DFT results

[r²SCAN] Pd14AuGe [Amm2]: heat of formation = -0.07 eV/atom